We ran r²SCAN+rVV10 on BiTe2 (C2/m, No. 12) and found that its bulk modulus is 29 GPa.